Simulation summary

Task: estimate the r2SCAN meta-GGA result for Cs5SbTe4O4F26 in P1, No. 1.
Answer: density 4.22 g/cm³, energy above competing phases 1 meV/atom and cohesive energy 3.61 eV/atom

Q: What does r2SCAN meta-GGA give for Ba2SnS4 in P21/c?
A: The magnetic moment is 0.00 μB per atom.

Task: estimate the r2SCAN meta-GGA result for Mn2Co5Si12 in I4/mmm.
Answer: magnetic moment 0.00 μB per atom

Task: estimate the r2SCAN meta-GGA result for Ca2PtTiSi2O10 in Pc, No. 7.
Answer: volume 11.6 Å³ per atom

Task: estimate the r2SCAN meta-GGA result for the neutral N vacancy in Mn4VN5 in P6_3/mmc, No. 194.
Answer: change of the net moment by a vacancy 0.59 μB

Task: estimate the DD-RSH-CAM, with the vacuum from r²SCAN result for the In2SiB6O12(0001) surface in R-3, No. 148.
Answer: ionisation energy by DD-RSH-CAM at the most stable face 6.56 eV

Task: estimate the r2SCAN meta-GGA result for Y2Zr3N4 in R-3m, No. 166.
Answer: density 6.39 g/cm³, energy above competing phases 93 meV/atom, cohesive energy 6.62 eV/atom and states at Fermi level 0.30 per eV per atom

Q: What does r²SCAN+rVV10 give for Ag2HgSiTe2Se2 in C2, No. 5?
A: The density is 6.44 g/cm³, the energy above competing phases is 67 meV/atom and the cohesive energy is 2.98 eV/atom.

Task: estimate the r2SCAN meta-GGA result for Co2NiGe6 in Immm, No. 71.
Answer: magnetic moment 0.00 μB per atom

Task: estimate the r²SCAN+rVV10 result for Al2VTe4 in R-3m, No. 166.
Answer: shear modulus 18 GPa and Young's modulus 45 GPa

Task: estimate the r²SCAN+rVV10 result for TiNb2S6 in P3m1.
Answer: density 4.02 g/cm³, energy above competing phases 4 meV/atom, cohesive energy 5.42 eV/atom and states at Fermi level 0.10 per eV per atom

Q: What does r²SCAN+rVV10 give for LaBi5Sb2S12 in P2_1/m, No. 11?
A: The volume is 24.9 Å³ per atom.